Formula & Symmetry & Method & Remark & Calculated electronic band gap [eV] & experimental value \\
\hline
orthorhombic BaI2 & Pnma & HSE06@PBE & - & 4.16 & - \\
chalcopyrite ZnGeAs2 & I-42d & PBE+D3(BJ) & doubtful: the gap is so narrow that the bands may be crossed or inverted & 0.10 & band gap 1.15 eV (chalcopyrite, at Γ) \\